Simulation summary

Crystal	Case	Method	Remark	Result
reaction Ir(EtCp)(chd)* → Ir(cyclo[C(CHCH3)CHCHCHCH])(chd)* + H* on Ir(111)	chd: 1,3-cyclohexadiene	harmonic transition-state theory on optB88-vdW//rev-vdW-DF2	the same calculation in rev-vdW-DF2 missed its lab check on barriers; an adsorbate's ring lies on the surface, and has nearly left its metal	log10 of the site-normalized backward rate constant in s⁻¹ at unit coverages, 300 °C -15.7
surface reaction SiH4* → SiH3* + H* over Mo(110) in the presence of 2.3 adsorbed acac groups per nm²	1.75 nm² cell, acac: acetylacetonate	harmonic transition-state theory on r2SCAN+rVV10//rev-vdW-DF2	the same calculation in rev-vdW-DF2 missed its lab check on clean surfaces' barriers; the layer has a lower arrangement that the search missed; no saddle, as the path falls straight to the products	log10 of the site-normalized backward rate constant in s⁻¹ at unit coverages, 300 °C 8.4; log10 of the reactive uptake coefficient at 300 °C, excluding site blocking by the layer 0.0
formation of HCO* and OH* from HCOOH* on ruthenium (10-15) precovered with C2H5 at an areal density of 5.9 × 10¹⁴ cm⁻²	supercell area of 1.35 nm²	harmonic transition-state theory on rev-vdW-DF2	this method missed its lab check on clean surfaces' barriers; the layer rearranges into a higher form than its reference, and a lower one may exist; the layer rearranges into a lower form than its reference; the layer has a lower arrangement that the search missed; the barrier may be too high, as the path starts above the reactants' lowest state; the search may have missed a lower arrangement of the layer	log10 of the site-normalized backward rate constant in s⁻¹ at unit coverages, 300 °C 0.2